Calculated properties

| Formula | Symmetry | Case | Functional | Remark | Result |
|---|---|---|---|---|---|
| PtRh7 | Immm, orthorhombic | - | PBEsol | - | V/N 13.7 A^3/atom |
| Bi4Au2Rh | C2/m, monoclinic | neutral antisite rhodium on the gold sublattice (next to 2 Au and 6 Bi), 28-atom supercell, referenced to the pure elements | HSE06 | doubtful: it includes the strain energy of another functional's geometry | defect formation energy -0.17 eV |
| CuH3NCl | I2_13, cubic | neutral hydrogen vacancy, 48-atom host supercell | HSE06 | - | calculated max. energy gap near EF 2.232 eV; calculated occupied-unoccupied gap 1.418 eV; total spin moment per cell 1 Bohr magnetons; maximum site-projected spin moment 0.555 Bohr magnetons |
| 2H-tantalum diselenide | P6_3/mmc, hexagonal | arsenic at the tantalum position, substituted fraction x = 1/8 | rVV10 | - | average DOS within approximately ±0.4 eV of the Fermi level 0.598 states/eV per atom |